monoclinic Y2Co2AlSn3 (Cm) by r2SCAN meta-GGA -> plasma energy 3.09 eV, square root of the mean-square Fermi velocity 4.99 ×10⁵ m/s, product of electrical resistivity ρ and carrier mean free path λ 27.0 ×10⁻¹⁶ Ω m², lowest free-carrier plasma energy 2.26 eV, maximum Drude plasma frequency 3.69 eV, best-axis ρλ 19.6 ×10⁻¹⁶ Ω m²
monoclinic KPu4S8 (C2/m) by r2SCAN+rVV10 -> heat of formation -1.8 eV atom⁻¹
monoclinic PdAu4Sn (C2/m) by r2SCAN meta-GGA -> heat of formation -0.1 eV atom⁻¹
cubic ScHfCu2 (Fm-3m) by r2SCAN meta-GGA -> CIELAB lightness 71, CIELAB a* -2, CIE b* 9, CIELAB chroma 9
Tl2CdF4 (I4/mmm) by r2SCAN meta-GGA -> electron effective mass for density of states calculations 1.5 m_0, effective density of states in the conduction band at 300 K 4.5e+19 cm⁻³, energy of the next conduction band above the lowest one 0.69 eV, effective mass (holes) 2.0 m_0, valence band DOS mass 5.6 m_0, valence band effective density of states Nv at 300 K 3.3e+20 cm⁻³
tetragonal K2MgH2F2 (I4/mmm) by r2SCAN meta-GGA -> heat of formation -1.9 eV atom⁻¹
tetragonal Ca2NiRh3Sb4 (P-4m2) by r2SCAN meta-GGA -> electronic density of states N(EF) with SO coupling 0.55 per eV per atom
Sc2Ru2Ga (Immm) by r2SCAN meta-GGA -> σ_abs/V for a small spherical nanoparticle in water at λ = 400–700 nm 13 μm²/μm³, σ_abs/V for a small spherical nanoparticle in water at λ = 700–1350 nm 4.6 μm²/μm³
orthorhombic SrGa4Al2 (Immm) by r2SCAN meta-GGA -> CIELAB lightness 84, CIELAB a* -2, CIE b* 2, CIELAB chroma 3
monoclinic CsRbSiTeS2 (C2/m) by r2SCAN+rVV10 shifted to the HSE06 gap -> refractive index in the long-wavelength limit 2.01, high-frequency relative permittivity 4.05, refractive index at a wavelength of 589 nm 2.10, long-wavelength Δn 0.203, optical anisotropy Δn (589 nm) 0.262, Vd 16
tetragonal MgZr2Ir9 (P4/mmm) by r2SCAN meta-GGA -> B0 277 GPa
orthorhombic K2CuBr2Cl2 (Fmmm) by r2SCAN+U+rVV10 -> heat of formation -1.5 eV atom⁻¹